Calculated properties

| compound | case | theory | remark | result |
|---|---|---|---|---|
| Si(100)-(2×1), with one H on each dimer atom | etch step (*Ge)2(*SiH)SiF + HF(g) → (*Ge)2SiF2 + *SiH2 (HF breaking the Si-Si dimer bond; Ge in place of two of the site's Si neighbours), 1.18 nm² cell | ωB97M-V//r2SCAN+rVV10 with a CCSD(T) cluster correction | not checked against measurements | pre-reaction adsorption energy, negative for a bound state -0.34 eV; reaction energy referenced to the separated reactants -1.57 eV |
| H-precovered Si(001)-(2×1), reaction site excepted, with one Ge atom in the subsurface directly under the site | reaction SiH2Cl2(g) → SiH2Cl* + Cl* (dissociative adsorption) at the two atoms of one dimer (bare Si and bare Si), slab model with a 2.36 nm² lateral cell | HSE06-D3(BJ)//r2SCAN+rVV10 | not checked against measurements | adsorption energy prior to reaction, negative for binding -0.53 eV; energy of reaction, from isolated reactants to product -2.57 eV |
| α-cristobalite SiO2(101) at a single-silanol coverage of 4.9 groups/nm² | etch step (*O)3SiBr + HF(g) → (*O)2SiBrF + *OH (HF breaking the Si-O back bond), simulation box with 1.63 nm² in-plane area | r2SCAN+rVV10 | not checked against measurements | pre-reaction adsorption energy (negative = favorable) -0.64 eV; ΔE_rxn from isolated reactants to product 0.60 eV; reaction energy ΔE at the best site identified (product minus isolated reactants) -0.45 eV |
| F-covered monoclinic HfO2(-111), 18.3 F atoms/nm² | ligand transfer F* + TiCl4 → Cl* + TiFCl3, which hands Cl to a top Hf atom (originally bonded to 5 F and 3 O), periodic surface cell, 1.31 nm² in area | RPBE//r2SCAN+rVV10 | not checked against measurements; the starting site has a lower form; the surface is metastable, as it has a lower form | pre-reaction adsorption energy, negative for a bound state 1.23 eV; energy change from the separated reactants to the products as adsorbed, desorption not included 1.56 eV |